DFT results

PBE0-D3(BJ) run on the gas-phase reaction PH2(NH2) → PH2 + NH2 (remark: not checked against measurements) finished: bond dissociation enthalpy at 298 K = 311.4 kJ/mol, molar reaction entropy Δ_rS_m at 298 K and 1 bar = 148 J/(mol K)
r²SCAN ΔSCF on r²SCAN+rVV10 geometries run on bare, unpassivated (110) RuAl, surface Al atom (bonded to 6 Ru and 2 Al, and to Hf of the adsorbate; 0.3 Å below the adsorbate-free surface's top heavy atom) beside intact adsorbed HfCl4, adsorption density 1.00 nm⁻² (remark: its lab check passed, but had no case like this; its calibration, in a metal, may not carry over; at best metastable, as a reacted form is lower) finished: Al 2p3/2 core-level binding energy relative to E_F (calibrated against one experimental peak) = 71.17 eV
r²SCAN+rVV10 run on Cu(100) with 1.0 Br/nm² on the terrace, etch step *Cu + *Br → CuBr(g) (the Cu is an adatom, and takes Br from the terrace), 1.01 nm² supercell finished: Bader atomic charge of the reacting bromine atom in the transition-state structure = -0.50 e
PBEsol on rescaled r²SCAN geometries run on Au (#225), unsupported nanowire of diameter 1.56 nm with its axis along [100], made, 45 atoms in one repeat length (remark: this method missed its lab check on elements' work functions) finished: work function = 5.10 eV
CCSD(T)//ωB97X-D3(BJ) run on the gas-phase dissociative electron attachment e⁻ + SnMe2(NH2)2 → SnMe2(NH2)⁻ + NH2 (remark: not checked against measurements) finished: thermodynamic threshold energy at 0 K = 1.57 eV
a collision-limit estimate on PBE0-D3(BJ) run on the gas-phase reaction MgCp(CF3) → MgCp + CF3 (remark: not checked against measurements) finished: log10 of the upper limit to the high-pressure-limit rate constant (s⁻¹) at 200 °C = -12.0, log10 of the upper limit to the high-pressure-limit rate constant (s⁻¹) at 300 °C = -6.8, log10 of the upper limit to the high-pressure-limit rate constant (s⁻¹) at 400 °C = -3.2
LC-ωPBE-D3(BJ)/SMD//B3LYP-D4 run on Si(OH)2(CH3)(OSiH3) + H2O → CH4 + Si(OH)3(OSiH3) (in water), 1 molar in pure water, molecules treated as undissociated, explicit solvent omitted (remark: checked against only a few measurements) finished: ΔG of reaction (25 °C) = -94.5 kJ/mol
HSE06 hybrid DFT run on zircon (ZrSiO4), F_i migration, path: the lowest for long-range travel along one line, charge -1 (remark: a rival form or path lies close; not checked against measurements) finished: lowest eigenvalue of the saddle-point elastic dipole tensor relative to the orientation-averaged ground state (positive for lattice expansion) = -4.4 eV, ΔP_2 (ΔP_1 ≤ ΔP_2 ≤ ΔP_3), principal values of the saddle-point elastic dipole minus the orientation-averaged ground-state dipole, positive = expansive = 0.6 eV, max. principal value of the migration dipole tensor, transition state minus orientational average of the ground state (> 0 for expansion) = 3.3 eV
HSE06 on r²SCAN geometries run on non-crystalline Ga2O3, Ga atom (bonded to 4 O; 3.82 Å from the defect) at an O vacancy (charge 0; the missing O was bonded to 4 Ga; nearest metals Ga at 1.4 Å, Ga at 2.0 Å, Ga at 2.1 Å, Ga at 2.2 Å and Ga at 3.4 Å) (remark: such values missed their lab check; a learned potential made the glass) finished: ⁷¹Ga QCC (C_Q) = 24.0 MHz
ωB97M(2)//PBE0-D3(BJ) run on gas-phase reaction cyclo[C(CH2CH3)(SiI3)CHCHCHCH] → cyclo[C(CHCH3)CHCHCHCH] + SiHI3 (remark: not checked against measurements) finished: reaction enthalpy Δ_rH at T = 298 K = 132.0 kJ/mol
HSE06 on r²SCAN+rVV10 geometries run on a free-standing (100) film of 2 cation layers cut from polar orthorhombic (Pca21) Hf0.5Zr0.5O2, polar axis c, Hf and Zr in alternate planes, in-plane lattice relaxed, with areas as cut, bare, faces named by its polarization as cut (remark: not checked against measurements; the film left that phase as it relaxed, and what it became depends on the search; the k-mesh can miss a band edge) finished: ionization potential E_vac − E_VBM at the positively polarized surface = 9.44 eV, ionisation energy I of the surface with negative bound charge = 9.44 eV, electron affinity (EA) on the face with positive polarisation charge = 2.97 eV, electron affinity (negative polarization face) = 2.97 eV, calculated band-gap energy (counting any surface states) = 6.5 eV
HSE06 hybrid DFT run on cuprite Cu2O, vacancy–hydrogen complex (Vac_Cu–H_i), most stable geometry for each charge state (remark: not checked against measurements) finished: Ω_rel at q = 0 = -11.4 Å³, rate of change of formation energy with (001) in-plane biaxial tensile strain at charge 0 = 25 meV/%, strain derivative of the defect formation energy for uniaxial stress along [110] (tensile strain positive), charge state 0, minimum over defect orientations = 0 meV/%, highest slope of formation energy vs. tensile strain among defect orientations, uniaxial stress along [110], charge 0 = 17 meV/%
r2SCAN meta-GGA run on near-interface C dangling bond backed by three Si, SiO2 on the polar faces of 4H-SiC, model 3, 0.9 Å deep in 4H-SiC, interface 2, C-face (000-1) 4H-SiC/SiO2 (remark: one site in one model; the same calculation in HSE06 failed its lab check) finished: thermodynamic transition level ε(0/-1) relative to the 4H-SiC valence band maximum = 1.42 eV
ωB97M-V//ωB97X-D3(BJ) run on reactant complex of the gas-phase oxidative addition Ru(tmm)(CO)2 + SiH2Cl2 → RuH(SiHCl2)(tmm)(CO)2, singlet; tmm: trimethylenemethane (remark: not checked against measurements) finished: enthalpy relative to the separated reactants at 298 K = -64.7 kJ/mol
rev-vdW-DF2//r²SCAN+rVV10 run on (0001)-oriented α-Al2O3 with a hydroxylated surface, 15.3 bridge-bonded OH per nm², reaction O-H* + Hf(NEtMe)4 → O-Hf(NEtMe)3* + HNEtMe (first ligand exchange), 1.37 nm² supercell (remark: not checked against measurements; other bonds change too) finished: reaction energy ΔE, separated reactants → separated products = -1.56 eV
r2SCAN meta-GGA run on cadmium-doped GaAs (F-43m) with a dopant concentration of 3.4×10²⁰ atoms/cm³ (1.56% of the gallium replaced), periodic dopants in the neutral charge state, lattice vectors of the r2SCAN-relaxed undoped host finished: average linear lattice strain if the cell were allowed to relax = 0.104 %, (Δa/a)/N_dopant = 3.04 Å³
HSE06 on r²SCAN geometries run on non-crystalline InGaZnO4, Zn atom (neighbours O at 1.89, 1.94, 1.95 and 1.99 Å; nearest metal Zn at 2.90 Å; 2.52 Å from the defect) at interstitial H (charge +1; as a hydroxyl; nearest metals In at 2.4 Å, Zn at 2.5 Å, Zn at 2.6 Å, In at 2.6 Å and Ga at 2.7 Å) (remark: such values missed their lab check; a learned potential made the glass; the sign means little, as η is near 1) finished: QCC C_Q for Zn-67 = -17.5 MHz, asymmetry parameter of the nuclear quadrupole interaction = 0.89
RPBE//rev-vdW-DF2 run on AlF on Ru(0001) (remark: the same calculation in rev-vdW-DF2 missed its lab check on binding energies) finished: G_ads (harmonic), 10 Pa, 200 °C = -1.39 eV, G_ads (harmonic), 10 Pa, 300 °C = -1.17 eV, G_ads (harmonic), 10 Pa, 400 °C = -0.94 eV
r2SCAN meta-GGA run on W atom adsorbed on the (310) surface of bcc W, ideal bulk termination (remark: not checked against measurements) finished: formation energy relative to the bulk = 0.32 eV
ωB97M-V//ωB97X-D3(BJ) run on gas-phase dissociation InMe(dmp) → In(dmp) + CH3, dmp: 3-dimethylaminopropyl (remark: not checked against measurements) finished: BDE at 0 K = 1.30 eV
ωB97M-V//ωB97X-D3(BJ) run on gas-phase dissociation InMeF(dmp)⁺ → InMeF⁺ + dmp, dmp: 3-dimethylaminopropyl (remark: not checked against measurements) finished: dissociation energy D_0 = 2.82 eV
CCSD(T)//ωB97X-D3(BJ) run on ionizing electron–Si2H5 collision producing SiH2 + SiH3⁺ + 2e in the gas phase (remark: not checked against measurements) finished: thermodynamic threshold energy at 0 K = 10.48 eV
GGA-PBEsol run on bixbyite In2O3 (Ia-3), N migration by the vacancy mechanism, path: the lowest for long-range travel, on O's site, paired with a vacancy of O, charge +1 (remark: a rival form or path lies close; not checked against measurements) finished: activation volume for migration (positive when the barrier increases with pressure) = 4.0 Å³, lowest slope of migration energy vs. tensile biaxial strain in the (001) plane among hop orientations = -94 meV/%, rate of change of the diffusion barrier with equibiaxial tensile strain in the (001) plane, highest value over orientations = -2 meV/%, lower limit over orientations of the slope of hopping barrier versus tensile strain, uniaxial loading along [110] = -54 meV/%, upper limit over orientations of the slope of hopping barrier versus tensile strain, uniaxial loading along [110] = 8 meV/%
CCSD(T)//ωB97X-D3(BJ) run on the gas-phase dissociation ZrCpF → ZrF + Cp (remark: not checked against measurements; a ground state's spin is unsure) finished: BDE at 0 K = 4.60 eV
LAK on r²SCAN geometries run on amorphous indium zinc oxide with an atomic In:Zn ratio of 1:3, H atom (neighbours Zn at 1.68 Å (which has 4 O), Zn at 1.73 Å (4 O); nearest O at 2.52 and 2.57 Å) at interstitial H (charge -1; as H on metal; nearest metals Zn at 1.7 Å, Zn at 1.7 Å, Zn at 2.6 Å, In at 3.0 Å and Zn at 3.1 Å) (remark: such values missed their lab check, which had only other elements; a learned potential made the glass; usually not the lowest form at this charge; includes a lasting rearrangement of the glass) finished: ²H C_Q = 0.076 MHz, asymmetry parameter of the nuclear quadrupole interaction = 0.09
HSE06 hybrid DFT run on wurtzite Al0.67Sc0.33N doped with 4.17% In on the cation sites, fully relaxed, single Al30Sc16In2N48 SQS (remark: the same calculation in r2SCAN+rVV10 missed its lab check) finished: kt² = 20.6 %
transition-state theory on rev-vdW-DF2//r²SCAN+rVV10 run on H-terminated Si(001)-(2×1) except at the reaction site, reaction BH2* + H* → BH* + H2(g) (elimination from an adsorbed fragment; the group's H leaves with the other site's H) at the two atoms of one dimer (Si-BH2 and Si-H), 2.36 nm² supercell (remark: not checked against measurements) finished: log10 k (k in s⁻¹) at 400 °C = -5.1, log10 k (k in s⁻¹) at 600 °C = -0.9, log10 k (k in s⁻¹) at 800 °C = 1.8, log10 k (k in s⁻¹) at 1000 °C = 3.6
r²SCAN+rVV10 run on H-terminated Si(001)-(2×1) except at the reaction site, reaction Si3H8(g) → SiH(SiH3)2* + H* (dissociative adsorption) at the two atoms of one dimer (bare Ge and bare Ge), 2.36 nm² supercell (remark: not checked against measurements) finished: ΔE_ads before reaction (negative if bound) = -0.53 eV, ΔE_rxn from the separated reactants to the product = -2.11 eV
LAK + defect scattering theory run on Al3Y (P63/mmc), interstitial O (remark: not checked against measurements) finished: direction-averaged residual resistivity per atomic percent in the dilute limit = 35.5 μΩ cm per at.%
ωB97M-V//ωB97X-D3(BJ) run on gaseous HfCl2(NEt2), name: dichloro(diethylamido)hafnium finished: weight of Hf-centered 5d orbitals in the relaxed anion's excess-electron orbital = 48 %, weight of Hf-centered 6s orbitals in the relaxed anion's excess-electron orbital = 44 %, weight of the relaxed anion's excess-electron orbital outside the span of the occupied free-atom shells = 6 %, r_rms (added-electron orbital, anion at its optimized geometry) = 2.1 Å
r²SCAN on r²SCAN+rVV10 geometries run on bare Mo(110), Mo atom (in Cl4Mo; bonded to 4 Cl, and to 3 Mo of the surface) of the adsorbed product of the step MoCl5 → MoCl4* + Cl*, coverage 0.89 per nm² (remark: the product may have lower forms) finished: Bader effective charge of molybdenum in the ground state = 0.83 e, QTAIM charge of Mo in the presence of the core hole, including the hole's charge = 0.50 e, Bader electrons gained by the adsorbate upon core-hole creation (overestimates the charge transfer) = 1.19
harmonic transition-state theory on r²SCAN+rVV10//rev-vdW-DF2 run on the reaction Zr(N(CH3)2)4* → Zr(N(CH3)2)3* + N(CH3)2* on Si-terminated ZrSi2(021) (axes c < a < b) (remark: the same calculation in rev-vdW-DF2 missed its lab check on barriers) finished: decadic logarithm of the forward rate coefficient in s⁻¹ at 200 °C = 9.5, decadic logarithm of the forward rate coefficient in s⁻¹ at 300 °C = 10.2, decadic logarithm of the forward rate coefficient in s⁻¹ at 400 °C = 10.6, 300 °C reverse rate constant per site at unit coverages, log10(k/s⁻¹) = 0.9, log10 of the reactive sticking coefficient at 300 °C = 0.0